First-principles data

## amorphous SiO2 with 4.1 OH per nm², reaction acetone → C3H6O* (in which the surface's O-Si bond parts), 1.45 nm² cell
r2SCAN+rVV10 results
remark: this method missed its lab check on barriers; one patch of a glass that a learned potential made; the slab has a lower form
surface reaction barrier starting from the adsorbed state: 1.97 eV
apparent activation energy relative to the separated reactants: 0.81 eV